DFT results

Formula  Case  Functional  Remark  Result
bilayer of ZrSSe (S-Zr-Se from the bottom) on ZrSSe (Se-Zr-S from the bottom) sliding from AcB CaB to AcB AbC stacking  sites labeled bottom to top, uppercase for anions and lowercase for cations  DFT (LDA)  not checked against measurements  C11 (2D, monolayer) 74.7 N/m; C12 (2D, monolayer) 15.0 N/m
low-cristobalite SiO2(101) carrying 4.9 single (Q³) SiOH groups per 100 Å²  reaction O-Zr(NEtMe)3* + H → O-Zr(NEtMe)2(NMeCHMe)* + H2 (hydrogen abstraction by a radical; following O-H* + Zr(NEtMe)4 → O-Zr(NEtMe)3* + HNEtMe; the grafted Zr is bonded to one O and one OH of the surface), simulation cell of area 1.63 nm²  rev-vdW-DF2//r2SCAN+rVV10  not checked against measurements; no other adsorption site was searched  reactant adsorption energy (negative if bound) -0.18 eV